DFT results

At the r²SCAN+U level, inverse spinel magnesium ferrite (210) [P4$_{1}$22] shows a surface energy of 1.61 J/m^2. At the r²SCAN level, tetragonal IrNi$_{3}$La$_{2}$Ge$_{4}$ (201) [P4mm] (spin-unpolarized) shows a surface energy of 1.35 J/m^2. According to r²SCAN+rVV10, orthorhombic IrSc$_{3}$O (132) [Cmcm] has a surface energy of 1.63 J/m^2. According to r²SCAN, the (102) surface of TbCu3Te3 [Pnnm] has a surface energy of 0.41 J/m^2. At the r²SCAN level, orthorhombic Bi$_{2}$Pb$_{2}$La (010) [Cmcm] shows a surface energy of 0.31 J/m^2. According to r²SCAN, monoclinic InPd$_{8}$Sb$_{2}$ (100) [C2/m] has a surface energy of 0.96 J/m^2. According to r²SCAN, the (10-1) surface of Zn8Ge4Si4BiP15 [P1] has a surface energy of 0.93 J/m^2. At the r²SCAN+rVV10 level, rhombohedral ordered Mg$_{0.5}$Hg$_{0.5}$Te (01$\bar{1}$8) [R3m] (alternative termination) shows a surface energy of 0.43 J/m^2. According to r²SCAN, hexagonal Pt$_{3}$Co$_{13}$ (0001) [P$\bar{6}$m2] has a surface energy of 1.97 J/m^2. At the r²SCAN level, monoclinic Ga$_{8}$Sr$_{8}$O$_{19}$ (021) [Cm] (remark: may be polar) shows a surface energy of 1.23 J/m^2. At the r²SCAN level, orthorhombic RhTaGe (101) [Pnma] shows a surface energy of 2.38 J/m^2. According to r²SCAN, monoclinic NiTa$_{11}$Si$_{24}$ (21$\bar{1}$) [C2] (spin-unpolarized) has a surface energy of 1.93 J/m^2.